We ran scalar-relativistic Hartree-Fock on an isolated Sr⁰–Bi⁰ atom pair (head-on approach along the lowest potential curve found, at the stated c.m. energy) (remark: not checked against measurements) and found that its distance of closest approach r0 at E = 1000 eV is 0.740 Å and its distance of closest approach r0 at E = 3000 eV is 0.534 Å.
When the reaction Ti(N(CH3)2)3(Cp)* → Ti(cyclo[CCHCHCHCH])(N(CH3)2)3* + H* on Si-terminated C54-TiSi2(111) is calculated with rev-vdW-DF2 (remark: this method puts whole depositions too far uphill; the surface itself rearranges), the reaction energy relative to isolated adsorbed species, without coadsorbate interactions is -0.01 eV.
When the gas-phase ion-pair formation e⁻ + GeMe3(NSi2H6) → GeMe3⁺ + NSi2H6⁻ + e⁻ is calculated with B2GP-PLYP-D3(BJ)//ωB97X-D3(BJ) (remark: not checked against measurements), the thermodynamic energy threshold E_thr at 0 K is 7.61 eV.
When the reaction B(CH3)3(g) → B(CH3)2* + CH3* (dissociative adsorption; B(CH3)2 goes to the C atom and CH3 to the Si atom) at an atom of a step's edge and a top atom bonded to it (bare C and bare Si) on otherwise H-terminated 4H-SiC(0001) with bilayer steps (surface supercell of 2.62 nm²) is calculated with r²SCAN+rVV10, the ZPE(TS) − ZPE(adsorbed state) is -0.03 eV, the change in the transition-state energy on including ZPE, versus separated reactants is -0.03 eV, the change in zero-point energy on adsorption, before reaction is 0.00 eV and the zero-point correction to ΔE_rxn, from the separated reactants to the product is 0.02 eV.
We ran RPBE//r²SCAN+rVV10 on the removal of one surface atom as ZnCl2(g) on hydroxylated wurtzite ZnO(0001) with 5.6 bridging OH per nm², after replacing 3.7 OH per nm² by Cl (cell area 1.08 nm²) (remark: not checked against measurements; an upper bound; the polar slab has an unscreened field) and found that its lowest removal energy found among the sites, with any ligands supplied by the surface is 2.34 eV.
When the gas-phase reaction Sn(NH2)3(NMe2) → Sn(NH2)3 + NMe2 is calculated with a collision-limit estimate on PBE0-D3(BJ) (remark: not checked against measurements), the log10 k∞ (s⁻¹), upper bound, 200 °C is -5.5, the log10 k∞ (s⁻¹), upper bound, 300 °C is -1.1 and the log10 k∞ (s⁻¹), upper bound, 400 °C is 1.9.
We ran scalar-relativistic LDA on an isolated P⁰–Ti⁰ atom pair (lowest electronic state found, relative to the separated-atom limit) (remark: not checked against measurements) and found that its E_int at R = 0.45 Å is 974.5 eV, its E_int at R = 0.5 Å is 727.3 eV, its E_int at R = 0.6 Å is 435.0 eV, its E_int at R = 0.7 Å is 279.5 eV, its E_int at R = 0.8 Å is 179.3 eV and its E_int at R = 0.9 Å is 109.7 eV.
When tricarbonyl(trimethylenemethane)ruthenium adsorbed on a full inhibitor layer of trimethoxy(phenyl)silane (bound by SiPh(OMe)3 + H* → SiC8H11O2* + CH4O; 2.1 per nm²), less one molecule per cell, on amorphous SiO₂ with 4.1 OH/nm² (A = 1.45 nm², P = 10 Pa) is calculated with transition-state theory on HSE06-D3(BJ)//r²SCAN+rVV10 (remark: not checked against measurements; one patch of a glass that a learned potential made; the reference layer relaxed to a lower form; the slab has a lower form; with estimated vibrations), the log10 of the equilibrium fractional coverage by the intact molecule at 250 °C, ignoring reactions is -6.4.
When interstitial H near the interface of h-BN on monolayer MoS2 (3.6 Å into the h-BN from interface 2, bonded to 1 N at charge +1, bonded to 2 B at charge -1) is calculated with HSE06+D3(BJ) (remark: one site in one model; this method missed its lab check), the isotropic part of the 1H hyperfine tensor at the atom with the largest spin, charge state 0 is 989.6 MHz.
When acetylacetone (enol) adsorbed on Si(100)-(2×1), with one NH2 and one H on each dimer, and every NH2 on the same side of the row (molecular adsorption, coverage 0.85 nm⁻²) is calculated with HSE06-D3//r²SCAN+rVV10 (remark: not checked against measurements; at best metastable, as a reacted form is lower in r2SCAN+rVV10), the E_ads (negative for stable adsorption) is -0.58 eV.
We ran transition-state theory on optB88-vdW//r²SCAN+rVV10 on the reaction RuO4 → RuO3* + O* at a full inhibitor layer of 1,2,4-triazole (bound by triazole → C2H2N3* + ½ H2; 5.6 per nm²) on pristine (100) surface of TiN (A = 1.78 nm², P = 10 Pa) (remark: not checked against measurements; from a constrained structure, not a true saddle; the top may be a constrained point on the way into the layer; with estimated vibrations) and found that its Arrhenius activation energy of the surface reaction starting from the adsorbed state at 250 °C is 1.50 eV, its log10 k_fwd (k_fwd in s⁻¹, adsorbed reactant) at 250 °C is -2.4, its log10 of the back-reaction rate constant in s⁻¹ at 250 °C is -7.9 and its log10 of the reaction probability at 250 °C is -13.7.
When perovskite SrTiO3 with 1 Zn for Ti and 2 La for Sr in 8 formula units (lowest arrangement found, stress-free, space group P1, pseudocubic axes a ≤ b ≤ c, single domain at 0 K and fixed strain) is calculated with DFT (PBEsol) (remark: the same calculation in r2SCAN+rVV10 missed its lab check; seems to include a switch that may be irreversible; the cell is polar, so this may be a frozen ferroelectric's response; omits the quantum motion that keeps real SrTiO3 non-polar), the εr along b between E = −1 and +1 MV/cm is 182, the electric-field-induced polarisation at 1 MV/cm along the stiffer of +b and −b is 8.36 μC/cm2, the energy stored per unit volume in a 1 MV/cm field along the stiffer of the ±b directions is 3.69 J/cm³, the induced polarization along b at 1 MV/cm for the field polarity with the larger response is 23.71 μC/cm2 and the energy-storage density W at E = 1 MV/cm (E ∥ b, softer polarity) is 9.77 J/cm³.
When Sn substituting for Mo in free-standing monolayer 2H-MoS₂ is calculated with HSE06 hybrid DFT (remark: the spin is unsure; such sites, shapes and spins missed their lab check), the net spin polarization N_↑ − N_↓ in the +1 charge state is 3 μB and the net spin polarization N_↑ − N_↓ in the 0 charge state is 2 μB.
When an O atom (bonded to 4 Hf at 2.09 to 2.26 Å; 3.6 Å into the amorphous HfO2 from the electrode's outer plane) in a stack of amorphous HfO₂ sandwiched between W(110) electrodes with 6.2 additional O atoms/nm² is calculated with r2SCAN meta-GGA (remark: one small model of the interface; the stack has a lower, rebuilt form), the ground-state Bader charge of O is -1.33 e and the number of screening electrons drawn onto the core-hole atom in states within roughly 1 eV of the Fermi energy is 0.00.
When the reaction MoCl5 → MoCl4* + Cl* at a full inhibitor layer of 2,2,6,6-tetramethyl-3,5-heptanedione (enol) (bound by Hthd → C11H19O2* + ½ H2; 1.3 per nm²), less one molecule per cell, on bare Mo(110) (1.54 nm² cell, gas at 10 Pa) is calculated with transition-state theory on optB88-vdW//r²SCAN+rVV10 (remark: not checked against measurements; an upper limit; with estimated vibrations), the log10 of the reaction probability at 400 °C is 0.0.
We ran DD-PBE0 on interstitial H in amorphous In-Ga-Zn-O with an In:Ga:Zn atomic ratio of 1:3:2 (realization no. 2 of the 168-atom cell) (remark: a learned potential made the glass; not checked against measurements) and found that its conduction band minimum minus the (+1/-1) transition level from the lowest formation energy over sites in each charge state (only the hydride included for -1) is -0.14 eV and its depth of the thermodynamic transition level ε(+1/-1) below the CBM, using the most stable site for each charge is 0.01 eV.